When Pb4CdS2Se3 (R-3m, #166) is calculated with r²SCAN, the electron band mass is 0.17 m_e.
When C6H12N3OP (R3m, #160) is calculated with rVV10, the electron band mass is 1.06 m_e.
When InTaO4 (Cmcm, #63) is calculated with AM05, the electron band mass is 0.62 m_e.
We ran GGA-PBEsol on SrSnSb2O8 (C2/m, #12) and found that its electron band mass is 0.32 m_e.
When Ca2SnSiP4 (I-4) (on the lattice of Cd2SnSiP4) is calculated with r²SCAN (remark: doubtful), the electron band mass is 0.76 m_e.
We ran GGA-PBEsol on Sr2HfTiO6 (I4/m, #87) (remark: doubtful) and found that its electron band mass is 0.76 m_e.
We ran MGGAC on TeAsCl (C2/m) and found that its electron band mass is 0.34 m_e.
When BaAl2HfO6 (R-3) is calculated with mBEEF, the electron band mass is 0.62 m_e.
We ran rVV10 on C3H6N8 (P-1, #2) (at a pressure of 3 GPa) and found that its electron band mass is 4.25 m_e.
When Pb2HgS2Cl2 (C2/m, #12) is calculated with GGA-PBEsol, the electron band mass is 0.51 m_e.
When RbZnAs (P63/mmc, #194) is calculated with GGA-PBEsol (remark: doubtful: the gap is so narrow that the bands may be inverted), the electron band mass is 0.04 m_e.
When Rb3CoH6 (Fm-3m, #225) (+2.4% isotropic strain within the (111) plane) is calculated with WC, the electron band mass is 0.68 m_e.